First-principles data

HSE run on CuScTe2 (space group I-42d) finished: theoretical energy gap = 1.9 eV
HSE run on Al₂InN₃ (space group I4̄m2), +1% biaxial strain parallel to (001) finished: theoretical energy gap = 2.9 eV
HSE run on SrBa₃O₈ (space group Immm) finished: theoretical energy gap = 4.0 eV
r²SCAN run on TaAg₂AsO₆ (space group P1̄), cell parameters taken from Ag₂VAsO₆ finished: theoretical energy gap = 2.0 eV
GGA-PBEsol run on Zr₃N₂ (space group R3̄m), uniaxial strain ∥ [11̄00]: -1.2% finished: theoretical energy gap = 0.0 eV
HSE run on CsClF (space group I4/mmm) finished: theoretical energy gap = 5.1 eV
HSE run on tungsten telluride (WTe₂) (space group R3m) finished: theoretical energy gap = 1.4 eV; vs expt.: WTe2 (1T', 6-layer polytype): band gap = 0.06 eV (quantum spin Hall monolayer on bilayer graphene/6H-SiC, ARPES)
HSE run on PtMo₃Hf₂ (space group R3̄m) finished: theoretical energy gap = 0.0 eV
HSE run on beta-Ga2O3 (space group C2/m), -1.5% biaxial strain in the (010) plane finished: theoretical energy gap = 4.3 eV; vs expt.: unstrained Ga2O3 (C2/m): band gap = 4.8 eV (approximate)
HSE12 run on Bi₂ZnCaBa (space group Cmc2₁) finished: theoretical energy gap = 0.6 eV
HLE17 run on Ca₂SiTe₄ (space group I4̄2m) finished: theoretical energy gap = 1.8 eV
evGW@r2SCAN run on TaKAs₂ (space group I4̄2d), +1.6% biaxial strain parallel to (001) finished: theoretical energy gap = 1.3 eV